DFT results

argutite (GeO₂) was studied in B3LYP, where its calculated smallest direct gap equals 3.962 eV. In the lab, GeO2 (P42/mnm) shows a band gap of 4.68 eV (rutile).